Formula & Functional & Remark & Reaction enthalpy at 298 K [kJ/mol] \\
\hline
conversion of CuI(g) and SiCl$_3$(g) into Cu(g) and SiCl$_3$I(g) via abstraction & PW6B95-D3(BJ)//ωB97X-D3(BJ) & the same calculation in ωB97M-V missed its lab check on transition metals' reaction enthalpies & -31.4 \\